Calculated properties

## w-AlN, zirconium incorporated on the aluminum sublattice neighboring hafnium incorporated on the aluminum sublattice, charge +1, spin 1/2, about C1 symmetry, nucleus: Al with 4 N at 1.86 to 1.90 Å, 5.4 Å from the atom with the most spin
HSE06 results
²⁷Al quadrupolar coupling constant: -3.58 MHz
η_EFG: 0.23
site spin magnetisation (Voronoi-cell integration): 0.005 electrons
s-projected spin magnetization within the atom's PAW sphere: 0.002 electrons
PAW-sphere p spin population of the atom: 0.002 electrons
d-orbital spin population in the atom's PAW sphere: 0.001 electrons

## theta-Al2O3, nitrogen incorporated on the oxygen sublattice neighboring nitrogen incorporated on the oxygen sublattice, charge +1, spin 1/2, on the O site with 3 Al at a mean 1.79 Å and the O site with 3 Al at a mean 1.79 Å, about C2h symmetry, nucleus: Al with 5 O at 1.85 to 2.00 Å and 1 N at 2.04 Å, 2.04 Å from the atom with the most spin, mean of 2 alike
r2SCAN on HSE06 geometries results
remark: this charge is never the stable one
²⁷Al quadrupolar coupling constant: 2.56 MHz
site spin magnetisation (Voronoi-cell integration): -0.003 electrons